Simulation summary

| Crystal | Space group | Case | Theory | Remark | Result |
|---|---|---|---|---|---|
| alpha-cristobalite SiO2 | P41212 | -1% uniaxial strain along [110] | GGA-PBE | doubtful: the reference from which the result counts may be unsound | strain energy E_s 0.297 meV per atom; uniaxial stress (tension positive) -0.675 GPa |
| Zr2N2O | P1 | -1.5% uniaxial strain along [001] | GGA-PBE | - | strain energy E_s 1.860 meV per atom; uniaxial stress (tension positive) -2.975 GPa |
| GaS | - | nanosheet, +0.8% uniaxial strain in its plane, at right angles to a shortest lattice vector | PET-OMat-S (machine-learned potential) | - | strain energy E_s 0.433 meV per atom; uniaxial stress (tension positive) 0.595 N/m |
| SiC7 | P-43m | +2.4% biaxial strain in the (001) plane | r2SCAN meta-GGA | - | strain energy E_s 18.98 meV per atom; average in-plane normal stress (+ tensile, − compressive) 18.49 GPa |
| ordered Si₀.₅Ge₀.₅C₇ | Imm2 | +3% biaxial strain in the (001) plane, other dimensions held | PET-OMAD-S (machine-learned potential) | - | strain energy E_s 29.56 meV per atom; average in-plane normal stress (+ tensile, − compressive) 21.35 GPa |
| FK | Fm-3m | +0.8% biaxial strain in the (001) plane | PBEsol+D3(BJ) | - | strain energy E_s 0.693 meV per atom; average in-plane normal stress (+ tensile, − compressive) 0.748 GPa |
| CoGa₃ | P4₂/mnm | +2% uniaxial strain along [100] | SevenNet-l3i5 (machine-learned potential) | - | strain energy E_s 1.636 meV per atom; uniaxial stress (tension positive) 1.653 GPa |
| half-Heusler BiCoZr | - | +1.5% uniaxial strain along [110], other dimensions held | DFT-LDA | - | strain energy E_s 3.188 meV per atom; uniaxial stress (tension positive) 3.455 GPa |